crystal, case, theory, remark, result
atomic carbon adsorbed on ruthenium (10-15), -, optB88-vdW//rev-vdW-DF2, the same calculation in rev-vdW-DF2 missed its lab check, formation energy relative to CH4(g) and H2(g) 1.15 eV
H adatom on Mo(110) already carrying 5.3 Br atoms/nm², supercell area of 1.12 nm², rev-vdW-DF2, this method missed its lab check on clean surfaces, "ΔE_form, H2(g) reference -0.58 eV; change in adsorption energy relative to the clean surface (positive = weaker binding) 0.12 eV"